Simulation summary

According to LDA, monoclinic ScGaAl2N4 in Cm, no. 8 has an electron effective mass m* of 0.30 m0.